| Crystal | Symmetry | Case | Theory | Remark | Result |
|---|---|---|---|---|---|
| Zr₃GeO₈ | I4̄2m | - | r²SCANh | - | formation energy from the elements -3.3 eV atom⁻¹ |
| Sn₃BaS₄(111̄) surface | Pm | - | r²SCAN+rVV10 | - | surface formation energy 0.4 J m⁻² |
| Tb₂C₂Te | C2/c | - | HSE | 4f levels left out | calculated band gap 0.0 eV |
| strontianite (SrCO₃) | Pnma | (210) facet | r²SCAN | - | surface formation energy 0.6 J m⁻² |
| MnHfGe | P6̄2m | - | r²SCAN | - | net magnetization 0.9 Bohr magnetons per atom |
| VCaSi₂O₆ | C2/c | - | r²SCAN+U+rVV10 | - | net magnetization 0.0 Bohr magnetons per atom |
| InLaO | P4/nmm | temperature: 300 | Boltzmann equation in r²SCAN | without scattering by electrons; metallic, and in good metals electrons carry most of the heat; the lattice part leaves out scattering by electrons, so may be too high | lattice thermal conductivity (κxx + κyy + κzz)/3 at 300 K in r2SCAN 2.29 W/(m·K); κ_lat along the lowest-conductivity axis (T = 300 K, BTE, r²SCAN) 0.99 W/(m·K); ratio of largest to smallest principal lattice thermal conductivity at 300 K from the phonon Boltzmann equation at the r²SCAN level 2.96 |
| Ta₇K₃O₁₉ | P6₃/m | - | r²SCAN+rVV10 | - | calculated lowest direct bandgap 3.46 eV |
| alpha-SnS | Pnma | - | HSE | - | smallest HSE06 direct gap between the first and second conduction bands near the band edge (up to 5 eV) 0.79 eV; average effective mass of the heavier carrier (HSE06) 0.479 m_e |
| ordered In₀.₅Ga₁.₅O₃ | P1̄ | - | r²SCAN+rVV10 | - | bulk modulus B 168 GPa |
| Zn2TeO5 | C2/c | - | HSE | - | average volume per atom 11 A^3/atom |
| Sb₃Se₂(101̄4) surface | R3̄m | - | r²SCAN+rVV10 | - | E_vac − EF 4.8 eV |